Simulation summary

crystal	space group	system	method	volume per atom [Å³ per atom]
Sr2TiN2Br2	I4/mmm	at 15 GPa	PBE	17
Co3PtNi4Si4	Pm	-	PBE	11